Task: estimate the r²SCAN+rVV10 result for orthorhombic Cs2SO4.
Answer: cohesive energy 4.40 eV atom⁻¹